{"compound": "amorphous InGaZnO4 (cooled at 270 K/ps)", "system": "O atom (bonded to 1 In, 1 Ga and 2 Zn; to 1 In, 1 Ga and 1 Zn without the defect; 3.95 Å from the defect) at an O vacancy holding one H (charge +1; as H on metal; the missing O was bonded to 1 In, 1 Ga and 2 Zn; nearest metals Ga at 1.9 Å, Zn at 2.0 Å, In at 2.1 Å, Zn at 2.6 Å and Ga at 3.5 Å)", "method": "HSE06 on r2SCAN geometries", "remark": "such values missed their lab check; a learned potential made the glass", "¹⁷O quadrupole coupling C_Q (eQV_zz/h) [MHz]": 1.45}